Computed values

- Si4O5N2 on Si(001), Si dangling bond (backed by three Si, a model of the Pb1 centre) with added S near the interface, 1.1 Å into the Si from interface 2: HISS (remark: one site in one model; the site was built around H, so may be tight; a lower structure may be missing; the passivant also bonds to other atoms; not checked against measurements) passivation reaction energy (negative if exothermic) exchanging atoms with orthorhombic S8 (Fermi level at mid-gap of Si) 0.27 eV, passivation reaction energy (negative if exothermic) from H2S, releasing H2 (Fermi level at mid-gap of Si) 0.77 eV
- N vacancy–S complex in the interface region of SiO2 on Si3N4, 1.1 Å into the amorphous SiO2 from interface 1: DFT-HSE06 (remark: one site in one model; the defect moves or rebonds away from this site; its rebonding leaves an atom further out short of a bond; not checked against measurements) passivation reaction energy (negative if exothermic) exchanging atoms with orthorhombic S8 (Fermi level at mid-gap of amorphous Si3N4) 0.02 eV, passivation reaction energy (negative if exothermic) from H2S, releasing H2 (Fermi level at mid-gap of amorphous Si3N4) 0.44 eV
- V_O with added S near the a-SiO2/a-InGaZnO4 interface, 3.3 Å into the amorphous InGaZnO4 from interface 1: DFT-HSE06 (remark: one site in one model; includes a wider rearrangement of the stack; a lower structure may be missing; the passivant doesn't stay bonded at the defect; an unsure charge correction; not checked against measurements) passivation reaction energy (negative if exothermic) exchanging atoms with orthorhombic S8 (Fermi level at mid-gap of amorphous InGaZnO4) -4.39 eV, passivation reaction energy (negative if exothermic) from H2S, releasing H2 (Fermi level at mid-gap of amorphous InGaZnO4) -3.97 eV
- vacancy on an O site with S incorporated, near the interface of SiO2 on Si(001) (structure model 2), 0.8 Å into the Si from interface 1: DFT-r2SCAN (remark: one site in one model; not checked against measurements) passivation reaction energy (negative if exothermic) exchanging atoms with orthorhombic S8 (Fermi level at mid-gap of Si) -1.23 eV, passivation reaction energy (negative if exothermic) from H2S, releasing H2 (Fermi level at mid-gap of Si) -0.95 eV